DFT results

When the gas-phase ligand exchange RuOF4 + TiCl4 → RuOClF3 + TiCl3F is calculated with r2SCAN-D4//ωB97X-D3(BJ) (remark: not checked against measurements), the heat of reaction ΔH at 298 K is -60.2 kJ/mol.